First-principles data

## Mg2Sn2GeO8 (space group C2/m), (100) surface, 15.0 Å film
GGA-PBEsol results
calculated band gap Eg: 2.44 eV